{"compound": "the gas-phase reaction WF(OH)5 → W(OH)5 + F", "method": "a collision-limit estimate on PBE0-D3(BJ)", "remark": "not checked against measurements", "log10 of an upper bound on the high-pressure rate constant in s⁻¹ at 200 °C": -29.4, "log10 of an upper bound on the high-pressure rate constant in s⁻¹ at 300 °C": -21.2, "log10 of an upper bound on the high-pressure rate constant in s⁻¹ at 400 °C": -15.5}
{"compound": "amorphous In-Ga-O with In:Ga = 1:2", "system": "Ga atom (bonded to 6 O; 3.91 Å from the defect) at interstitial H (charge -1; as H on metal; nearest metals In at 1.8 Å, Ga at 1.9 Å, Ga at 3.2 Å, In at 3.3 Å and Ga at 3.7 Å)", "method": "r²SCAN", "remark": "not checked against measurements; a learned potential made the glass; usually not the lowest form at this charge; without the cell's charged background, about 0.2 eV higher per unit of positive charge; with the core hole its sign may differ", "initial-state Ga 1s core-level shift (CLS) from the mean Ga binding energy in the defect-free film [eV]": -0.34, "initial-state chemical shift of the Ga 1s XPS binding energy from the same atom's defect-free value [eV]": 0.07}
{"compound": "bare Mo(110)", "system": "MoOCl4 adsorbed on a full inhibitor layer of aniline (bound by aniline → C6H6N* + ½ H2; 2.6 per nm²), 1.54 nm² cell, gas at 10 Pa", "method": "transition-state theory on optB88-vdW//r2SCAN+rVV10", "remark": "not checked against measurements; each molecule is taken to wait as the bound ion; the adsorbed precursor is ionized, so this holds only at about one per cell; with estimated vibrations", "log10 θ_eq of the intact molecule at 400 °C, neglecting reactions": 0.0}
{"compound": "uncovered (0001) face of ruthenium", "system": "C atom (bonded to 2 H, C and Al, and to Ru of the surface; one of 2 alike) of intact adsorbed AlEt3, areal coverage of 0.99 per square nanometer", "method": "RPBE ΔSCF on r2SCAN+rVV10 geometries", "remark": "not checked against measurements; partly dissociated, with a bond stretched by over 18%", "core-level C 1s binding-energy shift (relative to C bonded to 2 H, C and Al in gaseous AlEt3, after adding the adsorbate-free surface's work function) [eV]": -0.44}